We ran DFT (r2SCAN) on Hf3Ag3S8 (R-3m) and found that its worst-axis ρ0λ is 53.3 ×10⁻¹⁶ Ω m². When Sr2YS3 (Fddd) is calculated with r2SCAN+rVV10, the worst-axis ρ0λ is 30.5 ×10⁻¹⁶ Ω m². When In2RhSc (I4/mmm) is calculated with DFT (r2SCAN), the worst-axis ρ0λ is 17.1 ×10⁻¹⁶ Ω m². When Sr2MgPt3Si4 (P-4m2) is calculated with DFT (r2SCAN), the worst-axis ρ0λ is 26.3 ×10⁻¹⁶ Ω m². When Au2Ni7 (P-31m) is calculated with DFT (r2SCAN), the worst-axis ρ0λ is 8.00 ×10⁻¹⁶ Ω m² and the spin polarization of the current is 60 %. We ran DFT (r2SCAN) on YPt2B (P6222) and found that its worst-axis ρ0λ is 80.8 ×10⁻¹⁶ Ω m². When RhZnAl4 (I41/amd) is calculated with DFT (r2SCAN), the worst-axis ρ0λ is 10.9 ×10⁻¹⁶ Ω m². We ran DFT (r2SCAN) on In2Zn2Au4Sr3 (P-3m1) and found that its worst-axis ρ0λ is 33.9 ×10⁻¹⁶ Ω m². We ran DFT (r2SCAN) on CuPt5Ti6 (C2/m) and found that its worst-axis ρ0λ is 18.0 ×10⁻¹⁶ Ω m². When GaAu3Cu (P-1) is calculated with DFT (r2SCAN), the worst-axis ρ0λ is 14.7 ×10⁻¹⁶ Ω m². When Zn2Co4Mn2C (I4/mmm) is calculated with DFT (r2SCAN), the worst-axis ρ0λ is 17.4 ×10⁻¹⁶ Ω m² and the spin polarization of the current is 45 %. When Pd8MgLa3 (R3m) is calculated with DFT (r2SCAN), the worst-axis ρ0λ is 39.3 ×10⁻¹⁶ Ω m². We ran DFT (r2SCAN) on Cu4La3Ca (P4/mmm) and found that its worst-axis ρ0λ is 14.1 ×10⁻¹⁶ Ω m². We ran r2SCAN+rVV10 on Bi5Au2Ba4 (P2/m) and found that its worst-axis ρ0λ is 58.6 ×10⁻¹⁶ Ω m². We ran DFT (r2SCAN) on Mg2PdGa6 (C2/m) and found that its worst-axis ρ0λ is 13.6 ×10⁻¹⁶ Ω m². When Ga2AgSe4 (I-4) is calculated with r2SCAN+rVV10, the worst-axis ρ0λ is 38.4 ×10⁻¹⁶ Ω m² and the spin polarization of the current is -30 %. We ran DFT (r2SCAN) on PtHf4Ge (P4/mcc) and found that its worst-axis ρ0λ is 28.3 ×10⁻¹⁶ Ω m². When GaZnMg2 (P4/mmm) is calculated with DFT (r2SCAN), the worst-axis ρ0λ is 8.56 ×10⁻¹⁶ Ω m². When Zr10Ga6C (P-31m) is calculated with DFT (r2SCAN), the worst-axis ρ0λ is 43.1 ×10⁻¹⁶ Ω m². We ran DFT (r2SCAN) on Sn4AuPt (P4/mmm) and found that its worst-axis ρ0λ is 15.3 ×10⁻¹⁶ Ω m². When ZnAu4Ca (Cmcm) is calculated with DFT (r2SCAN), the worst-axis ρ0λ is 15.0 ×10⁻¹⁶ Ω m². We ran DFT (r2SCAN) on AuSc6P2Se3 (C2/m) and found that its worst-axis ρ0λ is 35.7 ×10⁻¹⁶ Ω m². When SnMgSc (Pnma) is calculated with DFT (r2SCAN), the worst-axis ρ0λ is 31.4 ×10⁻¹⁶ Ω m² and the spin polarization of the current is 8 %. We ran DFT (r2SCAN) on Sn2PtPdBa (P4/nmm) and found that its worst-axis ρ0λ is 38.3 ×10⁻¹⁶ Ω m².